monoclinic HfO2 (P21/c), Si on Hf's site next to interstitial O by DFT-r2SCAN (remark: some electrons of Si_Hf–O_i(-4) may be the host's own; Si_Hf–O_i(-4) may not be converged; some electrons of Si_Hf(-2) may be the host's own) -> binding energy (positive if they attract) (Si_Hf(-2) + O_i(-2) → Si_Hf–O_i(-4)) -0.03 eV